[r2SCAN+D3(BJ)] NbS2H (space group R3m, #160): mean electron effective mass = 0.72 electron masses
[DFT (PBEsol)] PbGe2Si3N8 (space group Pm, #6): mean electron effective mass = 0.44 electron masses
[DFT (PBEsol)] Mg3WN4 (space group C2/m): mean electron effective mass = 1.12 electron masses
[HSE06 hybrid DFT] Rb2LaLuTe4 (space group P2/m) (remark: doubtful): mean electron effective mass = 0.46 electron masses
[SOGGA] BaTl2Se2O8 (space group R-3m, #166): mean electron effective mass = 0.53 electron masses
[HSE06 hybrid DFT] pyrite-type PtO2: mean electron effective mass = 0.51 electron masses
[rVV10] C14H18Ag2Cl4N2 (space group C2/m), +1.5% biaxial strain in the (001) plane (remark: doubtful): mean electron effective mass = 1.04 electron masses
[DFT-LDA] Na2H4InO4I (space group P4/nmm): mean electron effective mass = 0.37 electron masses
[revTPSS] Ca3AsBrCl2 (space group P4/mmm, #123): mean electron effective mass = 0.40 electron masses
[rSCAN] Na2CdBr4 (space group Cmmm), -1.5% uniaxial strain along [001]: mean electron effective mass = 0.38 electron masses
[r2SCAN-L] GaAl4PAs4 (space group Imm2, #44) (remark: doubtful): mean electron effective mass = 0.29 electron masses
[rev-vdW-DF2] C10H4Cl5NO2S (space group P-1, #2), -3% uniaxial deformation along [001], cell otherwise fixed: mean electron effective mass = 4.18 electron masses
[SCC-DFTB+LJ (tight binding)] C22H12S2 (space group P2_1, #4), [010], [100] shear strain component = +4.5% (remark: doubtful: the cells may differ in a second way, such as a distortion that only some of them made, so their differences needn't come from the stated change): mean electron effective mass = 6.37 electron masses
[SCAN] SrAg2GeS4 (space group Pmn2_1, #31): mean electron effective mass = 0.23 electron masses
[r2SCAN meta-GGA] MgSn4Te5 (space group I4/m, #87) (remark: doubtful: the gap is so narrow that the bands may be inverted): mean electron effective mass = 0.22 electron masses
[r2SCAN+rVV10] ZrTiO4 (space group P-42_1m, #113), -1% strain applied along the [001] axis (remark: doubtful): mean electron effective mass = 1.30 electron masses
[r2SCAN meta-GGA] CsRbO2 (space group C2), C2 order with 62% unlike pairs: mean electron effective mass = 1.09 electron masses
[HSE06+D3] Ga5Al3TeSe7 (space group P3m1), at 6 GPa (remark: doubtful): mean electron effective mass = 0.40 electron masses
[r2SCAN-L] Cs2PbZn2S4 (space group C2/m, #12), -0.8% biaxial strain parallel to (001): mean electron effective mass = 0.52 electron masses
[vdW-DF-C09] BaPbHgO2Br2 (space group Cm, #8): mean electron effective mass = 0.67 electron masses
[HSE06 hybrid DFT] CaSbO3 (space group R-3, #148): mean electron effective mass = 0.47 electron masses
[BEEF-vdW] Sc2GaF9 (space group P-3m1), -3.6% uniaxial strain along [0001], other dimensions held (remark: doubtful): mean electron effective mass = 4.27 electron masses
[WC] LuScTl2Se4 (space group P2/m) (remark: doubtful): mean electron effective mass = 0.76 electron masses
[DFT (PBEsol)] Ga5AlP2Sb4 (space group C2, #5), -2.4% biaxial strain parallel to (001): mean electron effective mass = 0.07 electron masses
[DFT (PBEsol)] ilmenite-type MgGeO3 (space group R-3), +0.5% uniaxial strain along [0001]: mean electron effective mass = 0.33 electron masses
[rVV10] Li7SbO6 (space group R3, #146): mean electron effective mass = 0.65 electron masses
[r2SCAN+rVV10] InB2N3 (space group P6_3/m, #176), at 1 GPa: mean electron effective mass = 0.30 electron masses
[mBJ] Ag3AsSe3 (space group R3c, #161): mean electron effective mass = 0.46 electron masses
[rVV10] C12H18P2O5 (space group P1, #1), at 1.5 GPa: mean electron effective mass = 2.10 electron masses
[r2SCAN meta-GGA] KTlBr2 (space group R-3m, #166): mean electron effective mass = 0.44 electron masses
[TASK] C8H12 (space group C2/c, #15), at 4 GPa: mean electron effective mass = 1.10 electron masses
[rSCAN] Al4PAs3 (space group Amm2, #38): mean electron effective mass = 0.31 electron masses